a monolayer of SnS-type Ge$_2$STe whose upper sublayer holds Ge and S and whose lower sublayer holds Ge and Te (second-lowest form kept from a search in a 2×2 cell, on the polar form's lattice, space group Cm) was studied in r2SCAN+rVV10 (remark: not checked against measurements; only roughly relaxed, and may have returned to the polar or another known form), where its magnitude of the electrostatic potential step across it equals 0.10 V and its distance between the top and bottom atomic planes equals 2.93 Å.